Calculations on the (10-10) face of rhombohedral Ti2CO in R-3m (film 5.2 angstroms in thickness) with MACE-MPA-0 (machine-learned potential) yield a surface energy of 2.94 J/m².
Experiment gives Ag (Fm-3m) a mean surface energy of 1.14 J/m². Calculations on the (110) face of face-centered cubic Ag (film 4.2 angstroms in thickness) with GGA-PBE (remark: doubtful: it includes the strain energy of another functional's geometry) yield a surface energy of 0.84 J/m².
Calculations on the (100) face of orthorhombic Hf2CSi in Pmn21 (film 8.0 angstroms in thickness) with r²SCAN (remark: doubtful: it includes the strain energy of another functional's geometry) yield a surface energy of 1.99 J/m².
Calculations on the (010) face of orthorhombic LiC in Immm (film 12.0 angstroms in thickness) with r²SCAN (remark: doubtful: it includes the strain energy of another functional's geometry) yield a surface energy of 0.94 J/m².
Calculations on the (001) face of NaCl-type SrO (film 13.0 angstroms in thickness) with GGA-PBE yield a surface energy of 0.51 J/m².
Calculations on the (010) face of monoclinic Ge2SeTe in Cm (film 6.1 angstroms in thickness) with r²SCAN yield a surface energy of 0.36 J/m².
With GGA-PBEsol, we obtain for the (010) face of monoclinic HfZr2N3 in C2/m (film 4.8 angstroms in thickness) a surface energy of 3.09 J/m².
In experiments on ZnSe (F-43m), the surface energy is 0.6 J/m² ((110) face, fracture energy, fracture experiments). With WC, we obtain for the (10-10) face of hexagonal ZnSe (film 13.8 angstroms in thickness) (remark: doubtful: it includes the strain energy of another functional's geometry) a surface energy of 0.43 J/m².
With PET-OMat-S (machine-learned potential), we obtain for the (010) surface of chalcostibite CuSbS2 in Pnma (9.6 Å film) a surface energy of 0.28 J/m².
With r2SCAN+SOC, we obtain for the (100) face of tetragonal LaAgAl3 in I4mm (film 8.7 angstroms in thickness) (remark: doubtful: it includes the strain energy of another functional's geometry) a surface energy of 1.23 J/m².
Calculations on the (11-20) face of hexagonal CoAgCu2 in P-6m2 (film 7.8 angstroms in thickness) with MACE-MPA-0 (machine-learned potential) yield a surface energy of 1.03 J/m².
Calculations on the (11-20) surface of HfNbCN in P3m1 (9.3 Å film) with SevenNet-l3i5 (machine-learned potential) yield a surface energy of 2.42 J/m².